Simulation summary

- YAl$_{2}$ [Fd$\bar{3}$m], Y-rich by 0.2 at.%: PBEsol + transition-state theory with r²SCAN vibrations (remark: the same calculation in r2SCAN missed its lab check on diffusion in compounds; a lower path may exist) local Arrhenius slope at 300 °C, as an activation energy, of the net-transport (not tracer) diffusivity of Y 1.95 eV, log10 D_Y (cm²/s) at 100 °C, net transport, not tracer -31.2, log10 D_Y (cm²/s) at 300 °C, net transport, not tracer -22.0, log10 D_Y (cm²/s) at 400 °C, net transport, not tracer -19.4
- YAl$_{3}$ [P6$_{3}$/mmc], exactly stoichiometric: r²SCAN + transition-state theory with r²SCAN vibrations (remark: this method missed its lab check on diffusion in compounds; a lower path may exist) local Arrhenius slope −k$_{B}$ ∂ln D/∂(1/T) at 300 °C for net-transport, non-tracer D of Y within the basal plane 5.52 eV, log10[D_Y (cm² s⁻¹)] for net mass transport, not tracer diffusion, at 100 °C, ⊥ c -72.2, log10[D_Y (cm² s⁻¹)] for net mass transport, not tracer diffusion, at 300 °C, ⊥ c -46.2, log10[D_Y (cm² s⁻¹)] for net mass transport, not tracer diffusion, at 400 °C, ⊥ c -39.0, D$_{0}$,⟂c(Y), net-transport diffusion coefficient, not tracer 200 cm²/s, basal-plane activation volume ΔV* of the net-transport diffusion coefficient of Y (not the tracer coefficient) 1.61 atomic volumes
- YSi [Cmcm], Y-rich by 0.2 at.%: RPBE + transition-state theory with r²SCAN vibrations (remark: the same calculation in r2SCAN missed its lab check on diffusion in compounds; a lower path may exist) -d ln D/d(1/k$_{BT}$) at 300 °C, D being the net-transport (not tracer) diffusivity of Y along b 3.79 eV, log10 D_Y (cm²/s) at 100 °C, ∥ b, net transport, not tracer -53.3, log10 D_Y (cm²/s) at 300 °C, ∥ b, net transport, not tracer -35.3, log10 D_Y (cm²/s) at 400 °C, ∥ b, net transport, not tracer -30.4